{"compound": "orthorhombic SrCu₂O₃", "space_group": "No. 59", "system": "As_{O} (6-fold site), 1/24 substitution", "method": "GGA-PBEsol", "substitutional energy [eV]": 5.49}